Computed values

At the DFT-PBEsol level, CdMg$_2$Pr in Fm$\bar{3}$m, no. 225 (remark: doubtful: it includes the strain energy of another functional's geometry) shows a ΔE$_{mix}$ vs. Fm$\bar{3}$m Mg$_3$Pr and Fm$\bar{3}$m Cd$_3$Pr of 16.84 meV/atom.